First-principles data

| Crystal | Symmetry | Case | Method | Remark | Result |
|---|---|---|---|---|---|
| MgO (magnesium oxide) | - | nitrogen–hydrogen defect pair (N_O–Hᵢ), charge state +1, total spin 1/2, point group approx. Cs | DD-PBE0 on HSE06 geometries | - | integrated spin density summed over all H sites 0.05 electrons; integrated spin density summed over all Mg sites 0.02 electrons; integrated spin density summed over all N sites 0.73 electrons; integrated spin density summed over all O sites 0.20 electrons |
| monoclinic zirconia | P2₁/c | niobium–hydrogen defect pair (Nb_Zr–Hᵢ), defect charge +1, electron spin 1/2, point symmetry ~C1 | DD-PBE0 on HSE06 geometries | - | integrated spin density summed over all H sites 0.02 electrons; integrated spin density summed over all Nb sites 0.75 electrons; integrated spin density summed over all O sites 0.19 electrons; integrated spin density summed over all Zr sites 0.04 electrons |
| HfZrO₄ (HZO) | Pc | tungsten–hydrogen defect pair (W_Hf–Hᵢ), polar orthorhombic, Hf–Zr ordered on alternate (001) planes, defect charge +1, spin 1, roughly C1-symmetric | PBEsol on HSE06 geometries | - | integrated spin density summed over all H sites 0.02 electrons; integrated spin density summed over all Hf sites 0.04 electrons; integrated spin density summed over all O sites 0.47 electrons; integrated spin density summed over all W sites 1.39 electrons; integrated spin density summed over all Zr sites 0.08 electrons |
| HfSiO₄ (hafnium silicate) | I4₁/amd | lanthanum–hydrogen defect pair (La_Hf–Hᵢ), charge state +2, total spin 1, approximate point group C1 | HSE06 | the defect's images may have set the spin's place | integrated spin density summed over all H sites 0.00 electrons; integrated spin density summed over all Hf sites -0.04 electrons; integrated spin density summed over all La sites 0.01 electrons; integrated spin density summed over all O sites 2.06 electrons; integrated spin density summed over all Si sites -0.02 electrons |